Simulation summary

Calculations on the (110) surface of Ce3Ni3Sb4 (space group I-43d) with r2SCAN+rVV10 (remark: on (110), with the saddle 0.29 eV below the gas) yield an activation barrier Ea for dissociating gaseous NH3 on the surface with the exchange-correlation functional employed of 0.00 eV.